compound; space group; system; theory; result
Hf4CuP; P4/mcc; Zn substituting for Cu, 1 in 4; HSE12s; electronic density of states near the Fermi level (within about 0.4 eV) 0.672 states/eV per atom
PdAg8; I4/mmm; -; r2SCAN meta-GGA; electronic density of states near the Fermi level (within about 0.4 eV) 0.246 states/eV per atom
Hf8C4N3; C2/m; -; r2SCAN meta-GGA; electronic density of states near the Fermi level (within about 0.4 eV) 0.230 states/eV per atom
Ta3TiMo5; Cm; -; SCAN+rVV10; electronic density of states near the Fermi level (within about 0.4 eV) 0.775 states/eV per atom
HfGa2; Cmmm; -; r2SCAN meta-GGA; electronic density of states near the Fermi level (within about 0.4 eV) 0.316 states/eV per atom
IrCuIn4; Fmmm; Ni_Cu, 1 in 4; HISS; electronic density of states near the Fermi level (within about 0.4 eV) 0.367 states/eV per atom
UAsSb; P4/nmm; Sn substituting for As, 1 in 8; DFT-LDA; "electronic density of states near the Fermi level (within about 0.4 eV) 2.089 states/eV per atom; spin polarisation in the vicinity of the Fermi level 2.64 %; total magnetic moment per cell 0.632 Bohr magnetons; maximum local spin moment 1.619 Bohr magnetons"
Sn5Ge9; Imm2; In_Sn (site 3 of 5), 1 in 10; r2SCAN+SOC; electronic density of states near the Fermi level (within about 0.4 eV) 0.142 states/eV per atom